DFT results

At the r2SCAN+rVV10 level, CsS$_3$ (space group P-1) shows a bulk-to-shear modulus ratio of 1.84, a P-wave velocity V$_P$ of 2.94 km/s, a transverse speed of sound of 1.65 km/s, a mean sound velocity v$_m$ of 1.84 km/s, a Debye temperature of 176 K and an amorphous limit of the lattice thermal conductivity of 0.36 W/(m·K).
At the r2SCAN meta-GGA level, PdPt3Ga4 (space group R3) shows a 11 component of the elastic stiffness tensor in Voigt notation of 266 GPa, a 12 component of the elastic stiffness tensor in Voigt notation of 133 GPa, a 13 component of the elastic stiffness tensor in Voigt notation of 138 GPa, a 33 component of the elastic stiffness tensor in Voigt notation of 253 GPa, a 44 component of the elastic stiffness tensor in Voigt notation of 62.8 GPa and a 14 component of the elastic stiffness tensor in Voigt notation of -0.6 GPa.
According to r2SCAN+rVV10, TbErI6 (space group C2) has a volume per atom of 42.1 Å³ per atom.
At the r2SCAN meta-GGA level, Tm(HCO$_2$)$_3$ (space group R3m) shows a volume per atom of 9.1 Å³ per atom.